crystal & symmetry & system & theory & remark & largest shift of a host atom [Å] \\
\hline
La3CoGa3Ge2 & P31m & neutral Ga interstitial, 27-atom cell & r2SCAN & - & 1.315 \\
tetragonal Cs$_2$WClBr$_5$ & I4mm & neutral tungsten self-interstitial (W$_{i}$), calculated in a cell of 36 atoms & r2SCAN & - & 1.081 \\
triclinic Hf$_2$Ta$_2$C$_3$ & P-1 & neutral carbon self-interstitial (C$_{i}$), calculated in a cell of 35 atoms & r2SCAN & - & 0.164 \\
orthorhombic TiW & Pmmn & neutral titanium antisite on the tungsten site (TiW) (next to 12 Ti and 2 W), calculated in a cell of 32 atoms & r2SCAN & - & 0.065 \\
hexagonal Ti$_5$P$_3$ & P6$_3$/mcm & neutral interstitial hydrogen (H$_{i}$), calculated in a cell of 32 atoms & r2SCAN & - & 0.019 \\
cubic K$_3$TeH & Pm-3m & neutral hydrogen self-interstitial (H$_{i}$), calculated in a cell of 40 atoms & r2SCAN & - & 0.144 \\
rhombohedral FrKCl$_2$ & R-3m & neutral potassium self-interstitial (K$_{i}$), calculated in a cell of 28 atoms & r2SCAN & - & 0.562 \\
orthorhombic W$_6$PCl$_{17}$ & Imm2 & neutral chlorine self-interstitial (Cl$_{i}$), calculated in a cell of 24 atoms & r²SCAN+D3(BJ) & - & 1.832 \\
tetragonal Cs$_3$Au$_2$I & P4/mmm & neutral missing iodine atom (VI), calculated in a cell of 24 atoms & r2SCAN & - & 0.187 \\
Cd2Zn2SeTe3 & Pm & neutral O interstitial, 32-atom cell & r2SCAN & - & 0.559 \\
tetragonal ordered In$_{0.2}$Al$_{0.8}$Sb & I-4m2 & neutral aluminum self-interstitial (Al$_{i}$), calculated in a cell of 30 atoms & r2SCAN & - & 0.061 \\
Ca3BPO3 & P63/mmc & neutral P interstitial, 48-atom cell & r2SCAN & - & 1.020 \\
trigonal HfTi$_2$SnS$_8$ & P3m1 & neutral interstitial oxygen (O$_{i}$), calculated in a cell of 36 atoms & rVV10 & - & 0.414 \\
tetragonal Sr$_2$IrPt$_3$Al$_4$ & P-4m2 & neutral iridium self-interstitial (Ir$_{i}$), calculated in a cell of 30 atoms & r2SCAN & - & 2.454 \\
monoclinic ordered BiSbSe$_{1.5}$Te$_{1.5}$ & C2/m & neutral interstitial fluorine (F$_{i}$), calculated in a cell of 30 atoms & r²SCAN+D3(BJ) & - & 0.581 \\
Rb2Mn3S4 & Ibam & neutral O interstitial, 36-atom cell & r2SCAN & not the ground state & 0.306 \\